DFT results

With harmonic transition-state theory on r²SCAN+rVV10//rev-vdW-DF2, we obtain for the CCCC_ad → CCC_ad + C_ad step on the Si-terminated PtSi(011) slab (bulk cell with b < a < c) (remark: the same calculation in rev-vdW-DF2 missed its lab check on barriers; the surface itself rearranges) a log10 k_f(200 °C) in s⁻¹ of -20.4, a log10 k_f(300 °C) in s⁻¹ of -14.6, a log10 k_f(400 °C) in s⁻¹ of -10.6 and a lg(k_rev/s⁻¹) at 300 °C, site-normalised, unit coverages of 4.4.
Calculations on the ligand-elimination step Mo(CH2CHCH2)* + O* → Mo* + CH2CH(CH2)O* on Mo(111) with harmonic transition-state theory on RPBE//rev-vdW-DF2 (remark: the saddle has no imaginary mode on a rigid slab; the saddle is only one stage's, and another may be higher; DFT didn't follow the whole path) yield a log10(k_f/s⁻¹) at 200 °C, per site at unit coverages of -11.6, a log10(k_f/s⁻¹) at 300 °C, per site at unit coverages of -7.5, a log10(k_f/s⁻¹) at 400 °C, per site at unit coverages of -4.6 and a lg(k_rev/s⁻¹) at 300 °C, site-normalised, unit coverages of 5.6.